1. bare Co(0001) surface, surface Co atom (bonded to 9 Co, and to O of the adsorbate; 0.1 Å above the adsorbate-free surface's top heavy atom; one of 2 alike) beside the adsorbed product of the step H2O → OH* + H* (H2O dissociates at a bond to H), coverage 1.19 per nm²: PBEsol ΔSCF on r²SCAN+rVV10 geometries (remark: its calibration, in a metal, may not carry over; the product may have lower forms; about the mean of a spin-split line) Co 2p3/2 binding energy (referenced to the Fermi level, calibrated to one measured line) 778.20 eV